DFT results

We ran DD-PBE0 on HSE06 geometries on Y replacing Si (YSi) in 4H-SiC (4H polytype, charge 0, spin 1/2, on the quasi-cubic site of Si, about Cs symmetry, nucleus: C with 3 Si at 1.81 to 1.83 Å and 1 Y at 2.20 Å, 3.77 Å from the atom with the most spin, mean of 2 alike) and found that its isotropic ¹³C hyperfine coupling constant is 2.90 MHz, its dipolar part of the ¹³C hyperfine interaction, (A∥ − A_iso)/2 is 4.91 MHz and its net unpaired spin inside the atomic Voronoi polyhedron is 0.049 electrons.